Calculated properties

crystal & system & method & remark & lowest principal static dielectric constant & intermediate principal static dielectric constant & largest principal component of the total (electronic + ionic) static dielectric tensor \\
\hline
layered Ruddlesden-Popper perovskite Sr5Ti4O13 & (001) film clamped to the lattice of SrRuO3, space group C2/c, the ideal Ruddlesden-Popper cell's axes a ≤ b, single domain at 0 K and fixed strain & DFT-LDA & the same calculation in r2SCAN+rVV10 missed its lab check; functionals disagree on whether it's polar & 42.4 & 493 & 550 \\